CrF3 [I4_132] was studied in r2SCAN+U+rVV10, where its energy of formation equals -2.9 eV/atom. Experimentally, CrF3 (hexagonal, R-3c) has a formation enthalpy of -1159 kJ/mol (298 K).
Within r2SCAN+rVV10, K3CoCl5 [P4/mmm] is found to have an energy of formation of -1.8 eV/atom.